Simulation summary

At the r²SCAN level, Ir4NiSi2 (space group R-3m) (+4.5% biaxial strain in the (0001) plane, other dimensions held) shows a mean distance to the nearest neighbour of 2.462 Å, a shortest distance from Ni to its first shell of neighbours of 2.485 Å and a longest distance from Ni to its first shell of neighbours of 2.566 Å.